{"formula": "antipolar o-HfO2 (Pbca) doped with 3.12 cat.% Sc and with H on 1.56% of the anion sites", "case": "zero external stress, random alloy modelled by one Hf31ScO63H SQS", "xc": "PBEsol", "remark": "not checked against measurements", "shortest pseudocubic lattice parameter [Å]": 4.990, "second-longest pseudocubic lattice parameter [Å]": 5.047, "longest pseudocubic lattice parameter [Å]": 5.213}
{"formula": "Li-substituted Pbca Hf0.5Zr0.5O2 (antipolar orthorhombic), Li/(all cations) = 6.25%, compensating O vacancy site fraction = 4.69%", "case": "zero external stress, random alloy modelled by one Hf15Zr15Li2O61 SQS", "xc": "r2SCAN+rVV10", "remark": "not checked against measurements", "shortest pseudocubic lattice parameter [Å]": 4.999, "second-longest pseudocubic lattice parameter [Å]": 5.103, "longest pseudocubic lattice parameter [Å]": 5.221}
{"formula": "polar orthorhombic (Pca21) Hf0.5Zr0.5O2 with Y on 6.25% of the cation sites and Ta on 6.25% of the cation sites", "case": "clamped to the polar phase's (001) plane at -2% biaxial strain, in its own lowest orientation, one quasi-random Hf14Zr14Y2Ta2O64 cell", "xc": "PBEsol", "remark": "not checked against measurements", "shortest pseudocubic lattice parameter [Å]": 4.943, "second-longest pseudocubic lattice parameter [Å]": 5.142, "longest pseudocubic lattice parameter [Å]": 5.266}
{"formula": "vacancy-compensated N-doped tetragonal HfO2 (P42/nmc), with N on 3.12% of anion sites and vacancies on 1.56% of O sites", "case": "in-plane lattice fixed to that of the (001)-oriented polar phase under -2% biaxial strain, own lowest-energy orientation, Hf32O61N2 supercell", "xc": "r2SCAN+rVV10", "remark": "not checked against measurements; the tetragonal cell is distorted, and is tetragonal only on average", "shortest pseudocubic lattice parameter [Å]": 4.919, "second-longest pseudocubic lattice parameter [Å]": 5.123, "longest pseudocubic lattice parameter [Å]": 5.187}
{"formula": "Sr-substituted Pbca Hf0.5Zr0.5O2 (antipolar orthorhombic), Sr/(all cations) = 3.12%, compensating O vacancy site fraction = 1.56%", "case": "epitaxial constraint: polar phase (001), biaxial strain 0%, orientation of lowest energy for this phase, 1 SQS, Zr16Hf15SrO63", "xc": "r2SCAN", "remark": "not checked against measurements", "shortest pseudocubic lattice parameter [Å]": 5.057, "second-longest pseudocubic lattice parameter [Å]": 5.098, "longest pseudocubic lattice parameter [Å]": 5.278}
{"formula": "Hf0.5Zr0.5O2:Pr (6.25 cat%) in the monoclinic P21/c phase with compensating V_O on 1.56% of sites", "case": "zero external stress, random alloy modelled by one Hf15Zr15Pr2O63 SQS", "xc": "r2SCAN+rVV10", "remark": "not checked against measurements", "shortest pseudocubic lattice parameter [Å]": 5.146, "second-longest pseudocubic lattice parameter [Å]": 5.234, "longest pseudocubic lattice parameter [Å]": 5.306}
{"formula": "monoclinic P21/c ZrO2 co-doped with Sc (12.5%) and W (6.25%) on the cation sublattice", "case": "zero external stress, random alloy modelled by one Zr26Sc4W2O64 SQS", "xc": "LDA", "remark": "not checked against measurements", "shortest pseudocubic lattice parameter [Å]": 5.059, "second-longest pseudocubic lattice parameter [Å]": 5.159, "longest pseudocubic lattice parameter [Å]": 5.210}
{"formula": "ZrO2:Sc (12.5 cat%) in the monoclinic P21/c phase with compensating V_O on 3.12% of sites", "case": "epitaxial constraint: polar phase (001), biaxial strain -2%, orientation of lowest energy for this phase, 1 SQS, Zr28Sc4O62", "xc": "r2SCAN", "remark": "not checked against measurements", "shortest pseudocubic lattice parameter [Å]": 4.972, "second-longest pseudocubic lattice parameter [Å]": 5.146, "longest pseudocubic lattice parameter [Å]": 5.407}
{"formula": "Er-doped polar orthorhombic ZrO2 (Pca2₁) with Er on 6.25% of cation sites and charge-compensating vacancies on 1.56% of O sites", "case": "epitaxial constraint: polar phase (111), biaxial strain 0%, orientation of lowest energy for this phase, 1 SQS, Zr30Er2O63", "xc": "r2SCAN+rVV10", "remark": "not checked against measurements", "shortest pseudocubic lattice parameter [Å]": 5.076, "second-longest pseudocubic lattice parameter [Å]": 5.116, "longest pseudocubic lattice parameter [Å]": 5.274}
{"formula": "non-polar orthorhombic (Pbcn) HfO2 with Sc on 6.25% of the cation sites and W on 3.12% of the cation sites", "case": "stress-free, one quasi-random Hf29Sc2WO64 cell", "xc": "PBEsol", "remark": "not checked against measurements", "shortest pseudocubic lattice parameter [Å]": 4.892, "second-longest pseudocubic lattice parameter [Å]": 5.196, "longest pseudocubic lattice parameter [Å]": 5.715}
{"formula": "antipolar orthorhombic (Pbca) HfO2 with Al on 3.12% of the cation sites and H on 1.56% of the anion sites", "case": "stress-free, one quasi-random Hf31AlO63H cell", "xc": "PBEsol", "remark": "not checked against measurements", "shortest pseudocubic lattice parameter [Å]": 4.981, "second-longest pseudocubic lattice parameter [Å]": 5.030, "longest pseudocubic lattice parameter [Å]": 5.203}
{"formula": "lanthanum–silicon co-doped tetragonal HfO2 (P42/nmc), on 12.5% and 6.25% of cation sites respectively, with 3.12% of O sites vacant as compensation", "case": "zero external stress, random alloy modelled by one Hf26La4Si2O62 SQS", "xc": "r2SCAN", "remark": "not checked against measurements; the tetragonal cell is distorted, and is tetragonal only on average", "shortest pseudocubic lattice parameter [Å]": 5.136, "second-longest pseudocubic lattice parameter [Å]": 5.186, "longest pseudocubic lattice parameter [Å]": 5.193}
{"formula": "polar orthorhombic (Pca21) ZrO2 with uncompensated vacancies on 3.12% of the O sites", "case": "clamped to the polar phase's (001) plane at 0% biaxial strain, in its own lowest orientation, Zr32O62 cell", "xc": "r2SCAN", "remark": "not checked against measurements", "shortest pseudocubic lattice parameter [Å]": 5.074, "second-longest pseudocubic lattice parameter [Å]": 5.076, "longest pseudocubic lattice parameter [Å]": 5.282}
{"formula": "orthorhombic antipolar HfO2 (space group No. 61, Pbca) containing calcium on 6.25% and niobium on 12.5% of its cation sites", "case": "zero external stress, random alloy modelled by one Hf26Nb4Ca2O64 SQS", "xc": "LDA", "remark": "not checked against measurements", "shortest pseudocubic lattice parameter [Å]": 4.946, "second-longest pseudocubic lattice parameter [Å]": 5.006, "longest pseudocubic lattice parameter [Å]": 5.178}
{"formula": "t-phase ZrO2 (space group P42/nmc) with 6.25 cation% Zn and 6.25 cation% W", "case": "zero external stress, random alloy modelled by one Zr28Zn2W2O64 SQS", "xc": "r2SCAN", "remark": "not checked against measurements", "shortest pseudocubic lattice parameter [Å]": 5.085, "second-longest pseudocubic lattice parameter [Å]": 5.087, "longest pseudocubic lattice parameter [Å]": 5.272}
{"formula": "polar orthorhombic (Pca21) Hf0.5Zr0.5O2 with Sn on 6.25% of the cation sites", "case": "clamped to the polar phase's (001) plane at +2% biaxial strain, in its own lowest orientation, one quasi-random Hf15Zr15Sn2O64 cell", "xc": "LDA", "remark": "not checked against measurements", "shortest pseudocubic lattice parameter [Å]": 4.933, "second-longest pseudocubic lattice parameter [Å]": 5.095, "longest pseudocubic lattice parameter [Å]": 5.305}
{"formula": "antipolar orthorhombic (Pbca) ZrO2 with Ce on 6.25% of the cation sites", "case": "clamped to the polar phase's (111) plane at +1% biaxial strain, in its own lowest orientation, one quasi-random Zr30Ce2O64 cell", "xc": "r2SCAN+rVV10", "remark": "not checked against measurements", "shortest pseudocubic lattice parameter [Å]": 5.094, "second-longest pseudocubic lattice parameter [Å]": 5.126, "longest pseudocubic lattice parameter [Å]": 5.299}
{"formula": "monoclinic P21/c structure of HfO2 doped with lanthanum on 12.5% of the cation sites, compensated by vacancies on 3.12% of the O sites, the dopants filling adjacent cation planes in turn normal to the a axis of the polar phase", "case": "Hf28La4O62 cell at its equilibrium lattice parameters", "xc": "HSE06", "remark": "not checked against measurements", "shortest pseudocubic lattice parameter [Å]": 5.196, "second-longest pseudocubic lattice parameter [Å]": 5.199, "longest pseudocubic lattice parameter [Å]": 5.368}
{"formula": "tetragonal (P42/nmc) ZrO2 with C on 1.56% of the anion sites and compensating vacancies on 1.56% of the O sites", "case": "stress-free, Zr32CO62 cell", "xc": "PBEsol", "remark": "not checked against measurements", "shortest pseudocubic lattice parameter [Å]": 5.079, "second-longest pseudocubic lattice parameter [Å]": 5.079, "longest pseudocubic lattice parameter [Å]": 5.157}
{"formula": "orthorhombic antipolar ZrO2 (space group No. 61, Pbca) containing magnesium on 3.12% and molybdenum on 3.12% of its cation sites", "case": "zero external stress, random alloy modelled by one Zr30MgMoO64 SQS", "xc": "r2SCAN+rVV10", "remark": "not checked against measurements", "shortest pseudocubic lattice parameter [Å]": 5.023, "second-longest pseudocubic lattice parameter [Å]": 5.077, "longest pseudocubic lattice parameter [Å]": 5.248}
{"formula": "polar orthorhombic (Pca21) HfO2 with Ce on 12.5% of the cation sites", "case": "clamped to the polar phase's (001) plane at +2% biaxial strain, in its own lowest orientation, one quasi-random Hf28Ce4O64 cell", "xc": "r2SCAN", "remark": "not checked against measurements", "shortest pseudocubic lattice parameter [Å]": 5.030, "second-longest pseudocubic lattice parameter [Å]": 5.187, "longest pseudocubic lattice parameter [Å]": 5.395}
{"formula": "In-doped polar orthorhombic HfO2 (Pca2₁) with In on 6.25% of cation sites and charge-compensating vacancies on 1.56% of O sites", "case": "epitaxial constraint: polar phase (001), biaxial strain 0%, orientation of lowest energy for this phase, 1 SQS, Hf30In2O63", "xc": "PBEsol", "remark": "not checked against measurements", "shortest pseudocubic lattice parameter [Å]": 5.028, "second-longest pseudocubic lattice parameter [Å]": 5.061, "longest pseudocubic lattice parameter [Å]": 5.231}